Simulation summary

* CuLuS$_2$ (R-3m): HSE06 hybrid DFT computed band gap 2.2 eV
* calcite-type GaBO3 (R-3c): GGA-PBEsol computed band gap 4.2 eV